Crystal, Space group, Theory, Result
cubic Cs3AuIn6, Pm-3m, r²SCAN, net spin moment 0.0 Bohr magnetons per atom
rhombohedral Sc3WO6, R3, r²SCAN+U, E_f -3.3 eV atom⁻¹